{"compound": "titanium on the aluminum site with added hydrogen near the interface of a-Al2O3 on a-InGaZnO4", "system": "z = 1.3 Å into amorphous Al2O3, with z = 0 at interface 1", "method": "r²SCAN", "remark": "one site in one model; the passivant doesn't stay bonded at the defect; its depth differs with its charge; not checked against measurements", "E_bind of H (isolated-atom reference, positive = stable against loss of the atom), EF at the amorphous InGaZnO4 VBM [eV]": 4.42, "H binding energy with EF at midgap of a-InGaZnO4 (free-atom reference, positive = bound) [eV]": 3.66, "energy released on binding a free H atom, with the Fermi level at the conduction-band minimum of amorphous InGaZnO4 [eV]": 2.91}
{"compound": "(-111) HfF4 surface", "system": "reaction Hf* + 4 F* + 2 HNMe2(g) → Hf vacancy + HfF2(NMe2)2(g) + 2 HF(g) at a top Hf atom (originally bonded to 6 F), 1.78 nm² surface cell", "method": "rev-vdW-DF2//r2SCAN+rVV10", "remark": "r2SCAN+rVV10 missed its lab check on which materials etch", "overall energy of reaction per atom etched [eV]": 4.51}
{"compound": "OH⁻-mediated Si–N bond breaking in the Si(NH2)2(OH)-NHSiH3 cluster model of silicon nitride in water", "system": "4 additional explicit H₂O, etchant at 1 mol L⁻¹, associative reaction path", "method": "ωB97M-V/SMD//B3LYP-D4", "remark": "this method missed its lab check", "electronic energy of the reactant complex relative to the isolated reactants [kJ/mol]": -72.1, "Eel(TS1, Si-O formation) − Eel(separated reactants) [kJ/mol]": -14.2, "electronic energy of the first intermediate (adduct) relative to the separated reactants [kJ/mol]": -66.7, "electronic energy of TS2 (H transfer) relative to the separated reactants [kJ/mol]": -44.3, "electronic energy of the second intermediate (adduct) relative to the isolated reactants [kJ/mol]": -76.9, "third-step (H transfer) transition-state electronic energy relative to the reactants at infinite separation [kJ/mol]": -24.5}
{"compound": "hexagonal GaN", "system": "boron–scandium defect pair (BGa–ScGa), charge +1, spin 1/2, about Cs symmetry, nucleus: Ga with 4 N at 1.92 to 1.96 Å, 1.96 Å from the atom with the most spin", "method": "DD-PBE0 on HSE06 geometries", "e²qQ/h for ⁶⁹Ga [MHz]": 14.4, "Voronoi atomic spin population ρ [electrons]": -0.003}
{"compound": "α-cristobalite SiO2(101) surface with 2.4 OSi(CH3)3 and 2.4 OH groups per nm²", "system": "C atom (in a molecule with no bond to the surface; bonded to 3 H and N; one of 2 alike) of intact adsorbed 1,3-dimethylimidazol-2-ylidene, 0.61 nm⁻² coverage", "method": "PBEsol ΔSCF on r2SCAN+rVV10 geometries", "remark": "its lab check passed, but had no case like this; one of several forms of this termination", "C 1s binding energy (referenced to the vacuum level of the adsorbate-free surface, calibrated to one measured line) [eV]": 291.11}
{"compound": "Zn_i at the a-SiO2/a-InGaZnO4 interface (model no. 2)", "system": "0.7 Å from interface 1 in a-SiO2, bonded to 4 O for q = +2 and to 4 O for q = 0", "method": "HSE", "remark": "one site in one model", "net spin moment, q = +2 [μ_B]": 0.00, "length of the shortest bond formed by the Zn atom, with O, charge state +2 [Å]": 1.939, "IAO partial charge on Zn (charge state +2) [e]": 1.55}
{"compound": "perovskite SrTiO3 with 2 Na for Sr and 2 Ta for Ti in 8 formula units", "system": "one quasi-random cell, stress-free, space group Cm", "method": "DD-PBE0 on r2SCAN+rVV10 geometries", "remark": "not checked against measurements", "calculated bandgap [eV]": 3.7}
{"compound": "CdTe", "space_group": "F-43m", "system": "(100) cleavage, cleaved between atomic layers 1.64 Å apart, one surface Te-terminated and the other Cd-terminated", "method": "r²SCAN", "remark": "not checked against measurements; may depend on the slab's thickness", "unrelaxed work of separation (both surfaces combined) [J/m^2]": 2.28, "rigid W_sep per broken bond [eV]": 1.52}
{"compound": "4H-SiC", "space_group": "P6_3mc", "system": "germanium–vacancy defect pair (GeSi–VC), lowest-energy structure taken separately for each charge", "method": "HSE", "remark": "not checked against measurements", "trace of the relaxation volume tensor for q = +2, EF at the VBM [Å3]": 1.8, "relaxation volume ΔV_rel of the +2 charge state, Fermi energy at the conduction band edge [Å3]": 2.6, "dE_f/dε_∥ ((001) biaxial strain, tension positive, charge state +2, EF = E_VBM) [meV/%]": -84, "lowest slope of formation energy vs. tensile strain among defect orientations, uniaxial stress along [100], charge +2, Fermi level at the valence band maximum [meV/%]": -57, "formation energy change per unit tensile strain under [100] uniaxial stress, highest value over orientations, q = +2, EF at the valence band maximum [meV/%]": -21}
{"compound": "clean wurtzite ZnO(10-10)", "system": "ordered monolayer of the carboxylic acid C5H10O2 (R-COOH → RCOO* + H*, R = butyl, H* on a surface anion), 3.98 molecules per square nanometre, with 2 in the computational cell", "method": "rev-vdW-DF2", "number of gauche defects in the chains [per cell]": 0, "average number of bonds to the surface [per molecule]": 1.5, "mean d(O_mol–Zn_surf) [Å]": 1.98}
{"compound": "amorphous Ga-Zn mixed oxide with a molar Ga-to-Zn ratio of 5:1", "system": "O atom (bonded to 3 Ga; 3.84 Å from the defect) at interstitial H (charge +1; as a hydroxyl; nearest metals Ga at 2.3 Å, Zn at 2.4 Å, Zn at 2.8 Å, Ga at 3.0 Å and Ga at 3.3 Å)", "method": "r²SCAN", "remark": "such values missed their lab check; a learned potential made the glass", "NQCC C_Q for ¹⁷O [MHz]": 5.75, "electric field gradient asymmetry parameter": 0.26}
{"compound": "gaseous As(CF3)3", "system": "name: tris(trifluoromethyl)arsine", "method": "binary-encounter-Bethe (BEB) theory on G0W0 levels//ωB97X-D3(BJ)", "remark": "not checked against measurements", "electron ionization (EI) cross-section peak energy [eV]": 112}
{"compound": "ZrHfO4", "space_group": "Pc", "system": "silicon–vacancy defect pair (SiHf–VO), polar orthorhombic phase, Hf and Zr in alternate (001) planes, charge +1, spin 1/2, on the O site with 2 Hf and 2 Zr at a mean 2.19 Å, about C1 symmetry, nucleus: O with 2 Zr at 2.03 to 2.18 Å and 1 Hf at 2.09 Å, 3.5 Å from the atom with the most spin", "method": "HSE", "remark": "this charge is never the stable one", "isotropic hyperfine interaction with the oxygen-17 nucleus [MHz]": -5.52, "electron–nuclear dipolar coupling constant T for ¹⁷O (A∥ = A_iso + 2T) [MHz]": -2.55, "oxygen-17 quadrupole coupling constant (QCC) [MHz]": 1.87, "asymmetry parameter η": 0.45, "Voronoi atomic spin population ρ [electrons]": 0.031, "l = 0 projected spin population in the atom's PAW sphere [electrons]": 0.001}
{"compound": "a-InGaZnO (In:Ga:Zn = 1:1:2)", "system": "O atom (bonded to 2 In and 2 Zn; to 2 In and 1 Zn without the defect; 3.15 Å from the defect) at an O vacancy with one H 4.3 Å away (charge -1; as H on metal; the missing O was bonded to 2 In and 2 Zn; the metals nearest to the vacant site are In at 1.7 Å, Zn at 1.9 Å, Zn at 2.0 Å, Zn at 2.6 Å and Zn at 3.3 Å)", "method": "HSE06 on r2SCAN geometries", "remark": "such values missed their lab check; a learned potential made the glass; it may ionize in a larger cell; metals trap two of the electrons, and in HSE06 such forms are almost never as stable as charge +1; includes a lasting rearrangement of the glass", "NQCC C_Q for ¹⁷O [MHz]": -3.27}
{"compound": "the reaction NH* + O* → OH* + N* on Al/Cu-terminated θ-CuAl2(101)", "method": "rev-vdW-DF2", "remark": "not checked against measurements; the surface itself rearranges", "ΔE_rxn (species adsorbed separately) [eV]": 0.71}
{"compound": "acac loss from adsorbed Ru(acac)2(CO)2, giving Ru(acac)(CO)2* and acac*, over Ru(0001) at a precoverage of 5.0 O atoms per nm²", "system": "1.59 nm² cell, acac: acetylacetonate", "method": "optB88-vdW//rev-vdW-DF2", "remark": "the same calculation in rev-vdW-DF2 missed its lab check on clean surfaces' barriers; a lower path may have been missed; DFT didn't follow the whole path", "activation barrier relative to the adsorbed reactant [eV]": 0.63}
{"compound": "ZnMgSe2", "space_group": "P-4m2", "system": "interstitial palladium atom (Pd_{i}), ordered alloy", "method": "r2SCAN+rVV10", "Bader charge of the Pd atom in charge state +1 [e]": 0.02, "Bader charge of the Pd atom in charge state 0 [e]": -0.44}
{"compound": "cubic BN", "system": "nitrogen vacancy (VN), total magnetic moment 0 μB for q = +1 and 1 μB for q = 0", "method": "HSE", "remark": "such values missed their lab check", "spectral width of the emission at T = 0 K (h⁺ capture, initial q = 0) [eV]": 0.76}
{"compound": "CuAu-I AlGaAs2", "system": "substitutional strontium on the aluminum site (SrAl), atomically ordered alloy, each species in equilibrium with its pure elemental phase", "method": "HSE", "remark": "not checked against measurements", "E_form (EF at midgap) [eV]": 1.52, "defect charge state q (EF at midgap) [e]": -1, "formation energy at the VBM for charge state 0 [eV]": 1.84, "formation energy at the VBM for charge state -1 [eV]": 2.44}
{"compound": "reaction [Co(C2H7NO)(H2O)4]³⁺ + C2H7NO ⇌ [Co(C2H7NO)2(H2O)2]³⁺ + 2 H2O in aqueous solution", "system": "ligand, in any protonation state: ethanolamine", "method": "ωB97M-V/SMD//B3LYP-D4 with 12 explicit outer waters plus a DLPNO-CCSD(T) correction found without them", "remark": "the same calculation in ωB97M-V/SMD missed its lab check; the method's mean absolute error on like measurements is 2.3 log units", "log₁₀ K_bind (25 °C)": 13.9}
{"compound": "one Zr atom on suspended single-layer 1T-SnS2 with a closest-spaced pair of V_S, one per face", "method": "rev-vdW-DF2 on r2SCAN+rVV10 geometries", "remark": "not checked against measurements; a trap on the path costs more to leave", "through-plane migration barrier across the sheet from the landing site [eV]": 1.43}
{"compound": "amorphous In-Ga mixed oxide with a molar In-to-Ga ratio of 1:1", "system": "Ga atom (bonded to 5 O; to 4 O without the defect; 3.71 Å from the defect) at an O vacancy with one H 2.4 Å away (charge -1; as H on metal; the missing O was bonded to 1 In and 2 Ga; the metals nearest to the vacant site are Ga at 1.3 Å, In at 1.9 Å, Ga at 2.2 Å, Ga at 3.6 Å and In at 3.6 Å)", "method": "r²SCAN", "remark": "such values missed their lab check; a learned potential made the glass; metals trap two of the electrons, and in HSE06 such forms are almost never as stable as charge +1", "nuclear quadrupole coupling constant C_Q of ⁷¹Ga [MHz]": -13.2, "electric field gradient asymmetry parameter": 0.53}
{"compound": "SiH3CH3 adsorbed on (100)-oriented, Co/Si-terminated CoSi after prior adsorption of 4.3 PF3 per nm²", "system": "surface cell area 1.17 nm²", "method": "RPBE//rev-vdW-DF2", "remark": "the same calculation in rev-vdW-DF2 missed its lab check on clean surfaces", "ΔE_ads (negative for stable adsorption) [eV]": -0.03}
{"compound": "m-ZrO2", "system": "niobium–hydrogen defect pair (Nb_{Zr}–H_{i}), charge -1, spin 1/2, about C1 symmetry, nucleus: Zr with 7 O at 2.07 to 2.27 Å, 3.53 Å from the atom with the most spin", "method": "HSE", "remark": "hardly checked against measurements for such a metal; the isotropic part lacks core polarization", "⁹¹Zr anisotropic hyperfine coupling constant b (A∥ = a + 2b) [MHz]": 0.23}